We ran r2SCAN+D3(BJ)-ATM+SOC on a neutral vacant cesium site in Cs2BiF6 (P-3m1) (27-atom supercell, referenced to the pure elements) (remark: doubtful: it includes the strain energy of another functional's geometry) and found that its formation energy E_f is 5.16 eV.
We ran r2SCAN+D3(BJ) on a neutral Hf-on-Pt antisite in Hf2PtS6 (P-3m1) (36-atom cell, from the pure elements) and found that its formation energy E_f is -3.18 eV.
We ran HSE06 on a neutral Cu vacancy (site 1 of 4) in MgY3Cu8 (Cm) (36-atom cell, from the pure elements) (remark: doubtful: it includes the strain energy of another functional's geometry) and found that its formation energy E_f is 1.15 eV.
We ran PET-OMat-S+D3(BJ) (machine-learned potential) on a neutral indium-on-selenium antisite (site 5 of 6) in In5Ga3Te2Se6 (P3m1) (48-atom supercell, referenced to the pure elements) and found that its formation energy E_f is 2.11 eV.
We ran PBEsol on a neutral vacant iodine site (site 2 of 2) in Na2TlSbI6 (R3) (30-atom supercell, referenced to the pure elements) and found that its formation energy E_f is 2.03 eV.
When a neutral vacant nitrogen site (site 6 of 6) in Sc3In2GaN6 (Amm2) (24-atom supercell, referenced to the pure elements) is calculated with r²SCAN, the formation energy E_f is 3.17 eV.
When a neutral vacant barium site in BaNi2Cu3 (Cmcm) (24-atom supercell, referenced to the pure elements) is calculated with HSE06 (remark: doubtful: it includes the strain energy of another functional's geometry), the formation energy E_f is 2.28 eV.
When a neutral silver-on-tellurium antisite in Sc6AgTe2 (P-62m) (27-atom supercell, referenced to the pure elements) is calculated with r2SCAN+SOC (remark: doubtful: it includes the strain energy of another functional's geometry), the formation energy E_f is 2.88 eV.
When a neutral vacant palladium site in LaPdAgSn2 (P4/nmm) (30-atom supercell, referenced to the pure elements) is calculated with r2SCAN+SOC (remark: doubtful: it includes the strain energy of another functional's geometry), the formation energy E_f is 1.51 eV.
We ran rVV10 on a neutral Ag vacancy in ZrNi4Ag (F-43m) (24-atom cell, from the pure elements) and found that its formation energy E_f is 1.62 eV.
When a neutral vacant yttrium site (next to 12 Ni, 1 Pt and 3 Y) in Y3PtNi8 (Cm) (36-atom supercell, referenced to the pure elements) is calculated with HSE06 (remark: doubtful: it includes the strain energy of another functional's geometry), the formation energy E_f is 2.87 eV.
We ran TM on a neutral selenium-on-molybdenum antisite in TiMoSe4 (Cm) (36-atom supercell, referenced to the pure elements) (remark: doubtful: it includes the strain energy of another functional's geometry) and found that its formation energy E_f is 2.55 eV.